DFT results

Mo2WSi6 [C222]
functional: PET-MAD-S 1.6 (machine-learned potential)
bulk modulus: 187 GPa

NiRuSi4(100) surface [C2/m], 12.4 Å slab
functional: DFT (PBEsol)
surface energy: 1.42 J/m2

GeBi2Sb2Se7 [P3m1]
functional: rVV10
lattice constant a: 4.161 Å
lattice constant c: 22.46 Å

Si2Sb3AsO14 [P3]
functional: SevenNet-0 (machine-learned potential)
elastic Debye temperature: 320.9 K